Computed values

Formula, Symmetry, Method, Mean atomic volume [Å³/atom]
RhZrTe4, C2/m, r²SCAN+rVV10, 27.4